First-principles data

When the gas-phase reaction AlMe3(NH2Me) → AlMe3 + MeNH2 is calculated with r2SCAN-D4//PBE0-D3(BJ) (remark: this method missed its lab check), the bond dissociation enthalpy at 298 K is 112.8 kJ mol⁻¹.

We ran CCSD(T)//PBE0-D3(BJ) on the gas-phase reaction BF3(AsH3) → BF3 + AsH3 (remark: a ligand is only loosely held) and found that its bond dissociation enthalpy at 298 K is 5.8 kJ mol⁻¹.

When the gas-phase reaction SeCl(NHtBu) → SeCl + NHtBu is calculated with ωB97M(2)//PBE0-D3(BJ) (remark: not checked against measurements), the bond dissociation enthalpy at 298 K is 258.2 kJ mol⁻¹.

When the gas-phase reaction HfH(OMe)3 → Hf(OMe)3 + H is calculated with ωB97M(2)//PBE0-D3(BJ) (remark: not checked against measurements), the bond dissociation enthalpy at 298 K is 332.9 kJ mol⁻¹.